When As2Ga2ScTa in F222 is calculated with PBEsol, the a-axis lattice constant is 5.087 Å, the unit-cell parameter b is 8.760 Å, the lattice constant c is 8.959 Å, the theoretical density is 8.571 g/cm³, the mean NN distance is 2.669 Å and the smallest interatomic separation is 2.661 Å.
We ran PBEsol on a cesium-for-potassium substitution in ClK in Pm-3m (on 1 of 16 sublattice sites) (remark: doubtful: it includes the strain energy of another functional's geometry) and found that its substitution energy E_sub is -0.03 eV.